{"formula": "CuDyGe2Pt", "sg": "P4/nmm", "xc": "GGA-PBE", "energy of formation [eV/atom]": -0.69}
{"formula": "Be3SiB2", "sg": "I-42d", "xc": "HSE06", "calculated least direct gap [eV]": 0.47}
{"formula": "Ba2CrS3", "sg": "P4/nmm", "xc": "r²SCAN", "density [g/cm³]": 4.26, "energy above competing phases [meV/atom]": 9, "cohesive energy [eV/atom]": 4.65, "states at Fermi level [per eV per atom]": 0.06}
{"formula": "La3Cu3O7", "sg": "Cm", "xc": "r²SCAN", "remark": "the magnetic order is undecided", "largest atomic moment [μB]": 0.42, "magnetisation [T]": 0.11, "lead of parallel spins over the best other order [meV per magnetic atom]": 0.0}
{"formula": "K2Na2Se4Si", "sg": "Ccc2", "xc": "r²SCAN+rVV10", "density [g/cm³]": 3.03, "cohesive energy [eV/atom]": 3.33}
{"formula": "INNb", "sg": "Pmmn", "xc": "r²SCAN+D3", "density [g/cm³]": 5.89, "energy above competing phases [meV/atom]": 70, "states at Fermi level [per eV per atom]": 0.26}
{"formula": "half-Heusler TaCoSn", "sg": "F-43m", "xc": "r²SCAN", "density [g/cm³]": 11.48, "energy above competing phases [meV/atom]": -110, "cohesive energy [eV/atom]": 5.56}
{"formula": "As2Ge2Te5", "sg": "P-3m1", "xc": "r²SCAN+rVV10", "density [g/cm³]": 6.31, "energy above competing phases [meV/atom]": 30, "cohesive energy [eV/atom]": 2.98, "experiment": "density 6.3 g/cm³ (trigonal, X-ray density)"}
{"formula": "Li2PtS2", "sg": "Immm", "case": "compare: mixture", "xc": "LDA", "calculated band gap in LDA [eV]": 0.82}
{"formula": "AlCsMo2O8", "sg": "P-3", "xc": "r²SCAN", "bulk modulus [GPa]": 16}
{"formula": "AuCdCuZn", "sg": "P4/nmm", "xc": "r²SCAN", "net moment [μB/atom]": 0.00}
{"formula": "Cu4EuO4Sr", "sg": "I-4m2", "xc": "r²SCAN", "density [g/cm³]": 6.42, "cohesive energy [eV/atom]": 4.60, "states at Fermi level [per eV per atom]": 0.03}